Formula; Case; Method; Bilayer E_bind per unit area [J/m2]
CdCl2; sheet, two layers, parallel, Cl over Cl; DFT-LDA; 0.053
InSe; sheet, two layers, turned 180°, Se over Se; PET-OMAD-S+D3(BJ) (machine-learned potential); 0.322
SnBiSbTe4; isolated sheet, double layer, interlayer rotation 180°, Te at the Bi top site; rVV10; 0.400
magnesium dichloride; isolated sheet, bilayer, 0° twist, Cl atop Cl; PBE+D4; 0.104
tungsten disulphide; isolated sheet, bilayer, 180° twist, S above a hollow site; PET-OMAD-S+D3(BJ) (machine-learned potential); 0.887
indium monotelluride; isolated sheet, double layer, interlayer rotation 180°, Te at the In top site; PET-OMat-S+D3(BJ) (machine-learned potential); 0.308
MoSTe; isolated sheet, bilayer, parallel stacking, S over Te; PBE+D3(BJ); 0.376
molybdenum ditelluride; isolated sheet, bilayer, 0° twist, Te at the hollow site; DFT-LDA; 0.218
bismuth trisulfide; isolated sheet, untwisted bilayer, S over a subsurface S site of the other layer; PBE+D3(BJ); 0.345
GeSSe; isolated sheet, two monolayers stacked with a 180° twist, sulfur above sulfur; PBE+D3(BJ); 0.346
tin(IV) selenide; isolated sheet, bilayer, parallel stacking, Se over Sn; r2SCAN+D3(BJ); 0.258
Y2Te2Se; isolated sheet, bilayer, parallel stacking, Te over Y; PBE+D3(BJ); 0.334